Calculated properties

one-shot HSE06 on r2SCAN+rVV10 orbitals and geometries gives an unsupported (010) nanosheet comprising 4 cationic layers of orthorhombic Pca21-Hf₀.₅Zr₀.₅O₂ (2 H₂O adsorbed for every 27 Å² of each face, alternately stacked Hf and Zr planes, polar direction parallel to c) (remark: not checked against measurements; sensitive to the arrangement of H) an IP − IP_bare (each from the bulk valence band edge and averaged over both faces) of -0.71 eV. one-shot HSE06 on r2SCAN+rVV10 orbitals and geometries gives a free-standing (001) slab of monoclinic (P21/c) HfO₂ with 6 cation layers (HF adsorbed on both faces, 2 per 26 Å² on each) (remark: not checked against measurements; sensitive to the arrangement of H) an IP − IP_bare (each from the bulk valence band edge and averaged over both faces) of -0.15 eV. one-shot HSE06 on r2SCAN+rVV10 orbitals and geometries predicts that an unsupported (100) nanosheet comprising 6 cationic layers of orthorhombic Pca21-ZrO₂ (polar axis ∥ c, double-sided NH₃ adsorption at 2 per 26 Å² per face) (remark: not checked against measurements; sensitive to the arrangement of H) has an IP − IP_bare (each from the bulk valence band edge and averaged over both faces) of -3.47 eV.